Computed values

1. CSi7 (C2/m): DFT-PBEsol average volume per atom 19 A^3/atom
2. MoN₂V (No. 187), (112̄0) slab, 4.2 Å thick layer: DFT-HSE06 density of states within about 0.2 eV of the Fermi energy 0.405 states/eV per atom
3. CaF₅Mn (No. 15), In dopant on a Ca site, sublattice concentration 1/4: DFT-r2SCAN (remark: not the ground state) lattice parameter a 8.918 Å, b 6.549 Å, c 7.612 Å, avg. dopant–NN distance (7 neighbors) 2.157 Å, volumetric strain based on volume per atom -0.783 %
4. Te₂VZr₆ (No. 189), Br dopant on a Te site, with 16.7% bromine: r2SCAN+SOC density of states within about 0.4 eV of the Fermi energy 0.850 states/eV per atom
5. AsPd₈V₂ (No. 2): DFT-r2SCAN density of states within about 0.4 eV of the Fermi energy 0.693 states/eV per atom
6. strontium stannate (SrSnO₃) (No. 74), C dopant on an O site (3-fold site), sublattice concentration 1/18: DFT-HSE06 substitution energy E_sub 7.8 eV
7. tetragonal strontium hafnate (No. 140), Zr dopant on a Hf site, sublattice concentration 1/8: r2SCAN+rVV10 computed largest spacing between adjacent energy levels near the Fermi level 4.634 eV, computed E_gap (HOMO-LUMO) 4.634 eV; vs measured: undoped SrHfO3 (cubic perovskite, Pm-3m): band gap = 6.1 eV
8. InGaNSb (Pmn21): r2SCAN+SOC average volume per atom 21 A^3/atom
9. AlGa₃In₂Sb₆ (No. 6): DFT-r2SCAN lattice parameter a 7.683 Å, b 4.449 Å, c 10.87 Å
10. K₂Li₂O₄Pb (No. 12), neutral native Li interstitial, 27-atom supercell, elemental reference states: DFT-HSE06 (remark: doubtful: it includes the strain energy of another functional's geometry) formation enthalpy -0.1 eV
11. W (Im-3m), Ta substituting for W, 1 in 32: MACE-MPA-0 (machine-learned potential) substitution energy E_sub -0.5 eV
12. IrNiSb₂Sr, thin film exposing the (100) face, ~11 Å thick, indexed on the ordered crystal's axes, outermost Ir replaced by Co: DFT-PBEsol average nearest-neighbour interatomic distance 2.633 Å, geometric thickness (center to center of the outermost atoms) 9.581 Å, substituent–host nearest-neighbor distance in the film 2.440 Å
13. Al₂Co₂NiPt (No. 99), (110) slab, 3.9 Å thick layer: DFT-r2SCAN electron work function 4.7 eV
14. Mg6RhAg (I4/mmm), (100) surface, 6.8 Å film: PET-OMat-S (machine-learned potential) surface energy per unit area 0.8 J/m2
15. PTe₂Y₃ (No. 164), (101̄0) slab, 14.3 Å thick layer: DFT-r2SCAN computed E_gap 0.0 eV
16. Ag₅Pt₇ (No. 10), (100) slab, 17.8 Å thick layer: HSE12s electron work function 5.2 eV